formula  space group  theory  remark  birefringence Δn at 589 nm for a photon energy below the direct gap  index of refraction at λ = 589 nm (if hν is below the direct bandgap)
LuNbO3  Ima2  r2SCAN with independent particles and HSE06's gap, at 589 nm  -  1.157  2.91
LuBi3O6  Ia-3  r2SCAN with independent particles and HSE06's gap, at 589 nm  -  0.000  2.48
GaAsHCl  P3m1  r2SCAN with independent particles and HSE06's gap, at 589 nm  -  0.699  2.57
Mg6WO8  Cmmm  r2SCAN with independent particles and G0W0's gap, at 589 nm  -  0.363  1.94
Tl4CdNb2O8  P-4  r2SCAN with independent particles and HSE06's gap, at 589 nm  -  0.150  2.02
wurtzite GaN  P63mc  r2SCAN with independent particles and HSE06's gap, at 589 nm  -  0.028  2.29
Cu2CdSiSeS3  Cm  r2SCAN with independent particles and HSE06's gap, at 589 nm  -  0.080  2.78
LaTcO5  P4/nmm  r2SCAN with independent particles and HSE06's gap, at 589 nm  -  0.168  2.20
Hf3O3N2  R-3m  r2SCAN with independent particles and G0W0's gap, at 589 nm  -  0.072  2.48
DyHS  P63/mmc  r2SCAN+rVV10 with independent particles and HSE06's gap, at 589 nm  4f levels left out  0.104  2.78
ZrVO3  R3c  r2SCAN+U with independent particles and r2SCAN+U's gap, at 589 nm  -  0.224  2.96
MgHgO2  R-3m  r2SCAN with independent particles and HSE06's gap, at 589 nm  -  0.409  2.32